Simulation summary

monoclinic HfO2 (space group P2_1/c, no. 14), substitutional Al impurity at the Hf site complexed with a substitutional Sc impurity at the Hf site, charge -1, spin 1/2, about C1 symmetry, nucleus: Hf with 7 O at 2.03 to 2.28 Å, 3.68 Å from the atom with the most spin | HSE (remark: this charge is never the stable one; the isotropic part lacks core polarization) | isotropic hyperfine coupling constant of ¹⁷⁷Hf: -3.16 MHz | ¹⁷⁷Hf dipolar HFC A_dip (A∥ = A_iso + 2A_dip): 0.95 MHz